Calculated properties

| formula | system | functional | remark | d(In-O) of the new bond, product [Å] |
|---|---|---|---|---|
| hydroxylated β-Ga$_2$O$_3$ substrate, (010) face, OH site density 5.8 nm^-2 (terminal) and 5.8 nm^-2 (bridging) | reaction O-H* + InMe2(dmp) → O-InMe(dmp)* + CH4 (first ligand exchange; dmp = 3-dimethylaminopropyl), 1.37 nm² cell | r2SCAN+rVV10 | other bonds change too | 2.39 |
| hydroxylated rutile SnO2(110), with 4.7 terminal OH and 4.7 bridging OH per nm² | reaction O-H* + InEt3 → O-InEt2* + C2H6 (first ligand exchange), 1.29 nm² cell | r2SCAN+rVV10 | other bonds change too; sensitive to the slab's thickness | 2.19 |